| Crystal | Case | Theory | Remark | Result |
|---|---|---|---|---|
| gaseous MoCp(CO)2(NO) | name: dicarbonyl(cyclopentadienyl)(nitrosyl)molybdenum | G0W0@ωB97X-D3(BJ)//ωB97X-D3(BJ) | not checked against measurements | IE of occupied level 1, numbered from the top with degenerate levels merged 7.7 eV; IE of occupied level 2, numbered from the top with degenerate levels merged 8.2 eV; IE of occupied level 3, numbered from the top with degenerate levels merged 8.5 eV; IE of occupied level 4, numbered from the top with degenerate levels merged 10.0 eV; IE of occupied level 5, numbered from the top with degenerate levels merged 13.4 eV; IE of occupied level 6, numbered from the top with degenerate levels merged 13.8 eV |
| bare Au(111) | ordered monolayer of the phosphonic acid C18H39O3P (R-PO(OH)2 → RPO3* + H2, R = octadecyl), 3.92 molecules per nm², 2 per cell | rev-vdW-DF2 | without the herringbone reconstruction | total number of gauche linkages in the tails 0 per cell; mean number of adsorbate–substrate bonds 3 per molecule; mean bond length between adsorbate O and surface Au 2.14 Å |